[LAK on r2SCAN geometries] amorphous InGaZnO4 generated with a cooling rate of 270 K/ps, Zn atom (bonded to 4 O; 3.95 Å from the defect) at an O vacancy (charge 0; the missing O was bonded to 2 In and 2 Zn; nearest metals Zn at 1.7 Å, In at 1.9 Å, In at 2.1 Å, Zn at 2.6 Å and Zn at 3.2 Å) (remark: such values missed their lab check; a learned potential made the glass): quadrupole coupling C_Q of ⁶⁷Zn = 31.1 MHz